Computed values

GGA-PBE predicts that cubic Zr2IrCu (Fm-3m) has a formation energy from the elements of -0.52 eV atom⁻¹.
r²SCAN gives cubic Ni3H4 (Pm-3m) a formation energy from the elements of -0.02 eV atom⁻¹.
r²SCAN gives monoclinic NaGaGe2O6 (C2/c) a formation energy from the elements of -1.95 eV atom⁻¹.
r²SCAN predicts that Li2B2Se5 (C2/c) has a formation energy from the elements of -0.61 eV atom⁻¹.
r²SCAN+rVV10 gives tetragonal Pt2Be3 (I4/mmm) a formation energy from the elements of -0.65 eV atom⁻¹.
r²SCAN gives monoclinic Ba4GeTe2 (Cc) a formation energy from the elements of -1.46 eV atom⁻¹.
r²SCAN+rVV10 predicts that Sb2SiS3F4 (C2) has a formation energy from the elements of -1.80 eV atom⁻¹.
r²SCAN gives Ti3AlC2 MAX phase a formation energy from the elements of -0.88 eV atom⁻¹.
r²SCAN gives hexagonal Ti2Pd3Pt3 (P63/mmc) a formation energy from the elements of -0.83 eV atom⁻¹.
r²SCAN+rVV10 gives orthorhombic Ba2CdAs2 (Cmc21) a formation energy from the elements of -1.16 eV atom⁻¹.
r²SCAN predicts that cubic Co2AlSi (Fm-3m) has a formation energy from the elements of -0.52 eV atom⁻¹.
r²SCAN predicts that trigonal Rb3Cl2F5 (P-3m1) has a formation energy from the elements of -2.00 eV atom⁻¹.
r²SCAN predicts that rhombohedral RbTi3Bi3Te (R-3m) has a formation energy from the elements of -0.47 eV atom⁻¹.
r²SCAN predicts that ScCo2Ge2 (I4/mmm) has a formation energy from the elements of -0.45 eV atom⁻¹.
r²SCAN predicts that orthorhombic Sr2ReO3N (Immm) has a formation energy from the elements of -2.16 eV atom⁻¹.
GGA-PBEsol gives trigonal CaAl2Si2 (P-3m1) a formation energy from the elements of -0.30 eV atom⁻¹.